Task: estimate the PBEsol result for the band of the C-C stretch of CH3 bonded to C (mixed with the C-C stretch of CH2 bonded to C and Si; one mode per cell) at the reacting site after the step O-H* + Si(nPr)(OMe)3 → O-Si(nPr)(OMe)2* + MeOH on amorphous SiO₂ with a surface OH density of 4.1 nm⁻² (in-plane cell area of 1.5 nm²) (remark: one small patch, and a learned potential made the glass; another conformer than in r2SCAN+rVV10; the product may have lower forms).
Answer: mean length of the stretching bonds 1.521 Å